First-principles data

formula & symmetry & case & functional & result \\
\hline
Al2 Ca1 La1 Si2 & P-3m1, No. 164 & $\mathrm{Na_{Ca}}$ center, 1 in 4 & GGA-PBEsol & substitution energy 1.65 eV \\
Ba1 Ir1 P1 & Cmce, No. 64 & (001) surface plane, 11.5 Å film & GGA-PBEsol & γ$_{surf}$ 1.51 J/m² \\
Sc2 Zn2 Zr3 & R3m, No. 160 & (11-20) surface plane, 9.5 Å film & GGA-PBEsol & workfunction 3.78 eV \\
C1 Pd2 V2 & R-3m, No. 166 & (10-11) surface plane, 9.8 Å film & r²SCAN & workfunction 4.29 eV \\